Computed values

crystal  symmetry  method  result  experimental value
Li3ScSb2  P-3m1  r²SCAN  density 4.35 g/cm³; energy above competing phases 11 meV/atom; cohesive energy 3.17 eV/atom; states at Fermi level 0.06 per eV per atom  -
RbIrS2  R-3m  GGA-PBE  density 6.62 g/cm³; energy above competing phases -56 meV/atom; cohesive energy 4.23 eV/atom  -
orthorhombic zirconium diselenide (ZrSe2)  Pnnm  GGA-PBE  density 5.31 g/cm³; energy above competing phases 141 meV/atom; cohesive energy 5.03 eV/atom; states at Fermi level 0.00 per eV per atom  ZrSe2 (P-3m1): density = 5.47 g/cm³, cohesive energy = 5.09 eV per atom (heats of formation)
rhombohedral Cs1 Np1 O6 Sr2  R3m  r²SCAN  density 5.99 g/cm³; energy above competing phases 102 meV/atom; cohesive energy 5.36 eV/atom  -